Crystal	Symmetry	Functional	Result
tetragonal Ta₅Cr₄Mn	P4/mmm, No. 123	DFT (r2SCAN)	nearest neighbours (Ta–Mn) 2.65 Å; nearest neighbours (Ta–Cr) 2.67 Å
trigonal PbScPuO₆	P3̄1c, No. 163	DFT (r2SCAN)	nearest neighbours (Pu–O) 2.00 Å; nearest neighbours (Sc–O) 2.11 Å; nearest neighbours (Pb–O) 2.54 Å
monoclinic Sr₃Ag₃Zn	C2/m, No. 12	DFT (r2SCAN)	nearest neighbours (Ag–Zn) 2.65 Å; nearest neighbours (Ag–Ag) 2.87 Å; nearest neighbours (Sr–Ag) 3.25 Å
BaNiNpSe3	Cmcm	r2SCAN+rVV10	nearest neighbours (Ni–Se) 2.42 Å; nearest neighbours (Np–Se) 2.81 Å; nearest neighbours (Ba–Se) 3.23 Å